Computed values

We ran GGA-PBEsol on a neutral Cu vacancy (next to 8 Cu and 4 Ni) in RhNiCu6 (P4/mmm) (32-atom cell) and found that its density of states within about 0.4 eV of the Fermi energy is 0.864 states/eV per atom.

We ran HSE on PdGa3(100) surface (Cmcm) (8.5 Å film) and found that its vacuum work function is 4.00 eV.

When substitutional vanadium on the Cd site in rock-salt cadmium sulphide (6.25% V) is calculated with PBEsol+DMFT, the max. long-lived d moment (PM state) is 3.062 μ_B and the maximum short-time (τ = 0) d-shell moment is 3.189 μ_B.

We ran GGA-PBEsol on ordered Y2Si0.75Ge1.25O7 (P1) and found that its cell volume per atom is 12.6 A^3/atom.

We ran r²SCAN on Rb2TlInO4 (P2/m) and found that its calculated largest energy gap near the Fermi level is 1.642 eV and its calculated HOMO-LUMO gap is 1.642 eV.

When a neutral Rb interstitial in Rb4CuSi2O7 (P-1) (28-atom cell) is calculated with PBEsol+DMFT, the max. long-lived d moment (PM state) is 0.831 μ_B and the maximum short-time (τ = 0) d-shell moment is 0.934 μ_B.

We ran GGA-PBEsol on CsAgRuCl6 (P312) and found that its net magnetization is 0.22 μB/atom.

We ran GAM on ordered Cd0.6Zn0.4S0.4Te0.6(11-20) surface (R3m) (6.4 Å film) and found that its electron affinity is 3.73 eV.